1. tetragonal Co2AgSi2 (space group P4/mbm, no. 127): SCAN+rVV10 (remark: doubtful: it includes the strain energy of another functional's geometry) formation energy -0.3 eV/atom
2. CaHfN2 (space group R-3m): r²SCAN formation energy -1.0 eV/atom
3. monoclinic Mg2La2Au2Si3Ge (space group C2, no. 5): GGA-PBEsol formation energy -0.7 eV/atom
4. triclinic MgCdSi2SbAs3 (space group P1, no. 1): GGA-PBEsol formation energy -0.1 eV/atom
5. hexagonal ZrIrP (space group P-62m, no. 189): vdW-DF3-opt1 formation energy -1.1 eV/atom
6. trigonal Ta2WV2C5 (space group P3m1, no. 156): r²SCAN formation energy -0.2 eV/atom
7. Mo2PtRh (space group Cmmm): MS-PBEl formation energy -0.3 eV/atom
8. tetragonal V3B2 (space group P4/mbm, no. 127): r2SCAN+D3(BJ)+SOC formation energy -0.8 eV/atom; vs measured: formation enthalpy = -303.76 kJ/mol (298 K)
9. tetragonal NiCu2 (space group I4/mmm, no. 139): BEEF-vdW formation energy 0.0 eV/atom
10. orthorhombic Ta3MoAsP3 (space group Amm2, no. 38): r²SCAN formation energy -0.8 eV/atom
11. cubic TaRh2Al (space group Fm-3m, no. 225): HSE formation energy -0.9 eV/atom
12. cubic CaLiZrIn (space group F-43m, no. 216): r²SCAN formation energy -0.1 eV/atom
13. orthorhombic Li3Ag (space group Cmmm, no. 65): PET-OMAD-S (machine-learned potential) formation energy -0.1 eV/atom
14. monoclinic Ba2HfZrP4 (space group P2/m, no. 10): BLYP formation energy -1.3 eV/atom
15. monoclinic In3AlSbAs3 (space group Cm, no. 8): optPBE-vdW formation energy -0.2 eV/atom
16. monoclinic InGa3As4 (space group Pm, no. 6): r2SCAN+SOC formation energy -0.4 eV/atom
17. orthorhombic TiNb (space group Imma, no. 74): HSE formation energy 0.1 eV/atom
18. Mo2Al3 (space group C2/m): r²SCAN formation energy -0.2 eV/atom
19. YCuGa5 (space group P4/mmm): LDA formation energy -0.4 eV/atom
20. monoclinic BaSr2CaSe4 (space group P2/m, no. 10): HSE formation energy -2.2 eV/atom
21. FeIrSi2 (space group P4/mmm): LDA (remark: doubtful: it includes the strain energy of another functional's geometry) formation energy -0.5 eV/atom
22. trigonal CaZnTe2 (space group P-31m, no. 162): LDA formation energy -0.8 eV/atom
23. monoclinic Hf2ZrN (space group C2, no. 5): GGA-PBEsol formation energy -1.0 eV/atom
24. trigonal TiSnPtTe6 (space group P3m1, no. 156): optB88-vdW formation energy -0.4 eV/atom